Calculated properties

The reaction O-H* + HfCl4 → O-HfCl3* + HCl at a full inhibitor layer of bis(dimethylamino)dimethylsilane (bound by SiMe2(NMe2)2 + H* → SiC4H12N* + C2H7N; 2.0 per nm²) on non-crystalline TiO2 with 4.1 surface OH groups per square nanometer (1.46 nm² cell) was studied in rev-vdW-DF2//r2SCAN+rVV10 (remark: not checked against measurements; from a constrained structure, not a true saddle; one patch of a glass that a learned potential made; the products lie above the transition state), where its transition-state level, with the zero of energy at the separated reactants equals -0.44 eV and its shift of the transition-state energy by the inhibitor, inhibited less uninhibited surface, each at its best site equals 0.74 eV. Within a collision-limit estimate on CCSD(T)//PBE0-D3(BJ), the gas-phase reaction AsCl2(NMe2) → AsCl2 + NMe2 (remark: not checked against measurements) is found to have a log10 of the upper-bound first-order rate constant (s⁻¹) in the high-pressure limit at 200 °C of -8.8, a log10 of the upper-bound first-order rate constant (s⁻¹) in the high-pressure limit at 300 °C of -4.0 and a log10 of the upper-bound first-order rate constant (s⁻¹) in the high-pressure limit at 400 °C of -0.5. the reaction H2O* + Cl* → HCl* + OH* on Co/Si-terminated CoSi2(110) was studied in harmonic transition-state theory on RPBE//rev-vdW-DF2, where its common logarithm of the rate constant of the forward reaction in s⁻¹ per site, at 200 °C and unit coverages equals 8.3, its common logarithm of the rate constant of the forward reaction in s⁻¹ per site, at 300 °C and unit coverages equals 8.9, its common logarithm of the rate constant of the forward reaction in s⁻¹ per site, at 400 °C and unit coverages equals 9.3 and its log₁₀(k_−1/s⁻¹), reverse step, per site with θ = 1 for each reacting adsorbate, T = 300 °C equals 11.1. Within r2SCAN on HSE06 geometries, a complex of the F interstitial and a Ga-site vacancy in wurtzite GaN (charge +1, spin 3/2, about C3v symmetry, nucleus: F with 1 N at 1.46 Å, part of the defect, 2.58 Å from the atom with the most spin) (remark: a state with opposed spins is lower; the ground state is unsure; in a test radical the isotropic part was over 25% off the all-electron value) is found to have a ¹⁹F isotropic hfc constant of 179 MHz and an anisotropic hf coupling A_aniso of ¹⁹F (A∥ = A_iso + 2A_aniso) of -13.3 MHz. Within scalar-relativistic PBE0, an isolated pair of neutral Tl and Pb atoms (lowest electronic state found, head-on collision, by centre-of-mass energy) (remark: not checked against measurements; lacks spin-orbit coupling, which matters here) is found to have a distance of closest approach r0 at E = 1 eV of 2.225 Å, a distance of closest approach r0 at E = 3 eV of 2.093 Å, a distance of closest approach r0 at E = 10 eV of 1.864 Å, a distance of closest approach r0 at E = 30 eV of 1.618 Å and a distance of closest approach r0 at E = 100 eV of 1.337 Å. A full inhibitor layer of benzoic acid (bound by PhCOOH + OH* → C7H5O2* + H2O) on non-crystalline Al2O3 with 7.2 surface OH groups per square nanometer (1.11 nm² cell, 4.5 molecules per nm²) was studied in r2SCAN+rVV10 (remark: one patch of a glass that a learned potential made; the slab has a lower form), where its E_HOMO − E_vac of the slab equals -4.90 eV and its slab CBM vs. vacuum equals -2.25 eV. gaseous RhMe(CO)⁻ (doublet, anion of: carbonyl(methyl)rhodium) was studied in ωB97X-D3(BJ), where its Hirshfeld charge q(Rh) equals -0.10 e, its q_Hirshfeld(CH₃) equals -0.50 e, its Hirshfeld partial charge on the carbonyl (CO) ligand equals -0.39 e, its unpaired spin population on rhodium from Hirshfeld analysis equals 1.06, its net Hirshfeld spin population (α − β) on Me equals 0.01 and its Hirshfeld ρs(CO ligand) equals -0.07. a free-standing (001) film of 4 cation layers cut from polar orthorhombic (Pca21) ZrO2 (polar axis c, with 2 H2O taken up on each face and 1 × (H⁺ taken off on the positive face and H⁺ added on the negative face) per 27 Å² cell) was studied in r2SCAN on r2SCAN+rVV10 geometries (remark: not checked against measurements), where its surface energy γ (mean of both faces, relative to the crystal and free H2O at 0 K) equals -0.23 J m-2, its energy with respect to the bulk monoclinic (P21/c) phase and isolated H2O at 0 K equals -46.1 meV per cation and its energy of the parent bulk crystal relative to the bulk monoclinic (P21/c) phase equals 50.0 meV per cation. the wet-chemical oxidation of silicon by an aqueous HF/H2O2 mixture as modeled at the Si-Si bond of the Si(SiH3)F2-SiH3 cluster (3 further explicit waters, etchant at 1 mol/L, its parts already together, multistep oxidation) was studied in LC-ωPBE-D3(BJ)/SMD//B3LYP-D4 (remark: this method missed its lab check; the change with temperature is unreliable), where its log₁₀(k_TST/s⁻¹) per bond (80 °C, [preassociated etchant] = 1 M) equals -1.1. CO/Rh(211) was studied in detailed balance with unit sticking on rev-vdW-DF2 (remark: this method missed its lab check on binding energies), where its log10 k_des(200 °C) in s⁻¹ equals -6.7, its log10 k_des(300 °C) in s⁻¹ equals -2.8 and its log10 k_des(400 °C) in s⁻¹ equals -0.1. the third intermediate in the aqueous cleavage of the Si-N bond of Si(NH2)2F-NHSiH3 (a cluster model of silicon nitride) by NH3 (3 further explicit waters, etchant at 1 mol/L, associative path; at this point: adduct) was studied in B3LYP-D4/C-PCM, where its Si-N bond distance (bond to the leaving group) equals 1.820 Å, its internuclear separation R(Si–O) of the new bond equals 1.751 Å and its angle between the newly formed bond and the leaving-group bond equals 89 degrees. Within r2SCAN, a V_O + NH complex near the a-HfO2/a-InGa3Zn2O8 interface (0.7 Å into the amorphous InGa3Zn2O8 from interface 1) (remark: one site in one model; a nearby site is lower; a lower state of another sort isn't counted; a lower structure may be missing; the passivant doesn't stay bonded at the defect; includes a wider rearrangement of the stack; not checked against measurements) is found to have a binding energy EB relative to the NH radical in vacuum (electron chemical potential at the VBM of amorphous InGa3Zn2O8, positive means bound) of 4.96 eV and a binding energy relative to an isolated NH radical (positive if bound) with the Fermi level at midgap of amorphous InGa3Zn2O8 of 3.25 eV. Cu on a lattice site in diamond cubic Si (charge -2, spin 1/2, about Cs symmetry, nucleus: Si with 1 Cu at 2.31 Å and 3 Si at 2.34 to 2.37 Å, with the most spin) was studied in r2SCAN on HSE06 geometries (remark: the isotropic part lacks core polarization), where its ²⁹Si a_iso equals -211 MHz and its anisotropic ²⁹Si hyperfine constant b (A∥ = a + 2b) equals -24.8 MHz. An O atom (neighbours Ga at 1.83 Å (which has 4 O), In at 2.11 Å (5 O), In at 2.19 Å (6 O)) in amorphous indium gallium oxide with an atomic In:Ga ratio of 3:1 (defect-free, quenched sample 1, 1 eV broadening, energy scale calibrated to ZnO's measured peak) was studied in r2SCAN with a full core hole (remark: such values missed their lab check; a learned potential made the glass), where its X-ray absorption onset E_onset at the O K edge (0.25 Mb criterion) equals 532.05 eV, its O K-edge XAS centroid (528–548 eV) equals 538.32 eV, its energy of the 1st of 2 peaks in the oxygen K-edge X-ray absorption spectrum equals 533.6 eV and its photon energy of O K-edge absorption peak 2 of 2 equals 538.9 eV. Within r2SCAN, N on O's site in amorphous In-Ga-Zn oxide (In:Ga:Zn = 1:1:4) (charge 0, with N bonded to Zn at 1.89 Å, Zn at 1.93 Å, In at 2.09 Å) (remark: a learned potential made the glass) is found to have a net atomic charge of that N from Bader analysis of -1.12 e. The reaction OH* + MeSH → SMe* + H2O (MeSH = methanethiol) on non-crystalline HfO2 with 6.7 surface OH groups per square nanometer (1.19 nm² cell) was studied in ωB97M-V//r2SCAN+rVV10 (remark: r2SCAN+rVV10 missed its lab check on barriers; an unconfirmed saddle; one patch of a glass that a learned potential made; the saddle may be that of another motion), where its reaction barrier from the adsorbed state equals 0.56 eV and its transition-state level, with the zero of energy at the separated reactants equals -0.32 eV.